DFT results

An O atom (neighbours Zn at 1.88 Å (which has 4 O), Zn at 1.92 Å (4 O), Zn at 1.98 Å (4 O), Zn at 2.14 Å (5 O); 3.51 Å from the defect) at an O vacancy (charge 0; the missing O was bonded to 1 In, 1 Ga and 2 Zn; nearest metals Zn at 1.7 Å, Zn at 1.7 Å, Ga at 1.7 Å, In at 2.4 Å and In at 3.4 Å) in melt-quenched amorphous InGaZnO4 (quench rate 270 K/ps) was studied in LAK ΔSCF on r2SCAN geometries (remark: not checked against measurements; a learned potential made the glass; includes a lasting rearrangement of the glass), where its core-level O 1s binding-energy shift (relative to its element's mean in the defect-free film) equals -0.36 eV.